First-principles data

CrWCl5F (P1) | r2SCAN meta-GGA (remark: not the ground state; doubtful: it includes the strain energy of another functional's geometry) | ΔE_mix vs. R3̄ CrWF₆ and R3̄ CrWCl₆: -15.16 meV/atom